DFT results

According to hybrid DFT (HSE06), PbSb2O6 (P-31m) has a computed smallest direct gap of 3.536 eV.
According to DFT-PBEsol, a neutral titanium vacancy (VTi) in h-Al2Ti (simulation box of 36 atoms) has an electronic density of states near the Fermi level (within about 0.4 eV) of 0.511 states/eV per atom.
According to DFT (r2SCAN), an arsenic-for-phosphorus substitution (AsP) (site 4 of 6) in Al7GaP8 (Pm) (substitution level 1/16) has a lattice constant a of 6.367 angstrom, a lattice constant b of 7.744 angstrom, a c-axis lattice parameter of 6.706 angstrom, an average distance from the impurity site to the 4 nearest atoms of 2.437 angstrom and a volume change per atom of 0.667 %.
At the r2SCAN+D3(BJ) level, Ga2InN3 (Cmc21) shows an E_f of -0.5 eV per atom.